First-principles data

formula  case  functional  remark  result
α-cristobalite SiO2(101) with 4.9 single silanols per nm²  reaction O-H* + Nb(OEt)5 → O-Nb(OEt)4* + EtOH (first ligand exchange), 1.63 nm² cell  RPBE//r²SCAN+rVV10  r2SCAN+rVV10 missed its lab check on barriers  highest minimum-to-saddle barrier 0.13 eV; transition-state energy relative to the separated reactants 0.50 eV; reverse energy barrier, maximum climb from a local minimum to a saddle point 0.48 eV; effective activation barrier E_eff (maximum height of any state above any preceding state, desorption included) 0.50 eV
(0001) surface of fluorinated α-Al2O3, 15.3 F atoms/nm²  ligand transfer F* + TiCl4 → Cl* + TiFCl3, which hands Cl to a top Al atom (originally bonded to 3 O and 3 F; already with 2 Cl in place of as many F), 1.37 nm² supercell  HSE06-D3(BJ)//r²SCAN+rVV10  r2SCAN+rVV10 missed its lab check on barriers; a higher saddle may lie on the way; a lower path may exist; a surface atom is also pulled from its site; the saddle may be that of another motion  activation energy from the adsorbed state 2.12 eV; transition-state energy relative to the separated reactants 1.59 eV; reverse barrier height referenced to an intermediate 0.71 eV
Si0.5Ge0.5(100)-(2×1) with its dimer atoms each bearing one Cl  etch step (*Si)SiCl3 + Cl(g) → *Si• + SiCl4(g) (Cl• breaking the last Si-Si back bond; once the site has reacted with 2 Cl2), site with one Si initially bonded to three Cl (2.05, 2.06, 2.06 Å) and one Si (2.46 Å), cell area 1.22 nm²  RPBE//r²SCAN+rVV10  r2SCAN+rVV10 missed its lab check on barriers; includes the strain of a crowded layer; one random arrangement of the alloy; semilocal DFT tends to lower or remove radicals' barriers  activation energy from the adsorbed state 0.47 eV; reverse activation energy from the adsorbed products 5.51 eV
clean buckled-dimer Ge(100)-p(2×2)  reaction BCl3 → BCl2* + Cl* (dissociative adsorption), 1.28 nm² supercell  r²SCAN+rVV10  this method missed its lab check on barriers; a barrierless path may exist  activation energy from the adsorbed state 0.00 eV; transition-state energy relative to the separated reactants -0.99 eV; activation energy for the back reaction 0.33 eV
Si(100)-(2×1), with one H on each dimer atom  reaction Si-H* + Sb(NMe2)3 → Si-Sb(NMe2)2* + HNMe2 (ligand exchange on a hydrogen-ended surface), 1.18 nm² cell  r²SCAN+rVV10  not checked against measurements  activation energy from the adsorbed state 0.50 eV; transition-state energy relative to the separated reactants -0.11 eV; reverse activation energy from the adsorbed products 0.45 eV
(0001) surface of β-Si3N4 terminated by NH2 (6.0 nm⁻²) and NH (6.0 nm⁻²)  etch step (*N)2(*NH)SiF + HF(g) → (*N)2SiF2···*NH2 (HF adding across the Si-N back bond (to *NH); biaxially strained by +2%), cell area 1.56 nm²  HSE06-D3(BJ)//r²SCAN+rVV10  r2SCAN+rVV10 missed its lab check on barriers; a higher saddle may lie on the way  activation energy from the adsorbed state 1.39 eV
hydroxylated monoclinic HfO2(001), with 7.6 bridging OH per nm²  reaction O-AlMe(OiPr)* + H2O → O-Al(OH)(OiPr)* + CH4 (co-reactant's ligand exchange; following O-H* + AlMe2(OiPr) → O-AlMe(OiPr)* + CH4; the grafted Al is bonded to two O and one OH of the surface), cell area 1.06 nm²  RPBE//r²SCAN+rVV10  r2SCAN+rVV10 missed its lab check on barriers; the barrier may be largely the molecule's release from another site  activation energy from the adsorbed state 1.13 eV; transition-state energy relative to the separated reactants 0.80 eV; reverse activation energy relative to the adsorbed products 2.18 eV